{"formula": "tetragonal LiCuIn2Te4", "sg": "I-4", "xc": "r²SCAN+rVV10", "hydrogenic donor ionization energy ED [meV]": 14.4, "hydrogenic donor radius [angstrom]": 45.0, "effective static dielectric constant seen by a point charge": 11.1}